Task: estimate the DFT-r2SCAN result for LiSr3TaO6 in R-3c.
Answer: Ta 5d PDOS per atom integrated over occupied states 2.4, centroid of the occupied Ta 5d PDOS (E_VBM = 0) -3.11 eV, O 2p PDOS per atom integrated over occupied states 5.2 and centroid of the occupied O 2p PDOS (E_VBM = 0) -1.54 eV

Q: What does DFT-r2SCAN give for FeGeOS in Pca21?
A: The E_above_hull is 203 meV per atom, the atomization energy per atom is 4.34 eV per atom and the ρ is 4.23 g/cm³.

Task: estimate the DFT-r2SCAN result for KNaSeO4 in I-4.
Answer: E_above_hull 58 meV per atom, atomization energy per atom 3.73 eV per atom and ρ 2.39 g/cm³

Task: estimate the DFT-r2SCAN result for K2AuH5 in I4mm.
Answer: E_above_hull 9 meV per atom, atomization energy per atom 2.32 eV per atom, ρ 3.38 g/cm³ and formation energy with SOC -0.233 eV per atom

Task: estimate the r2SCAN + SOC result for La2NICl2 in C2/m.
Answer: energy separation of the spin-split valence bands 0.00 meV, spin-splitting parameter α of the valence band 0.00 eV Å, spin splitting of the conduction band 0.00 meV and k-linear conduction-band spin-splitting coefficient 0.00 eV Å

Q: What does r2SCAN+rVV10 give for BaAg2GeTeSe3 in P1?
A: The first-order pressure coefficient of the electronic gap is -75.4 meV/GPa, the calculated hydrostatic deformation potential of the gap (dE_g/dlnV) is 2.37 eV, the calculated slope of the minimum direct gap vs. ln(V/V_0) is 2.37 eV and the K is 31.5 GPa.

Task: estimate the r2SCAN+rVV10 shifted to the HSE06 gap result for C4HCl2NO2 in P21/c.
Answer: index of refraction at 29° to the a-axis for a wavelength of 589 nm 1.53, RI at 589 nm (along b) 2.03 and refractive index (589 nm, 38° from c) 2.07

Q: What does DFT-r2SCAN give for Mg3Pd4In in I4/mmm?
A: The bulk modulus B_0 is 112 GPa.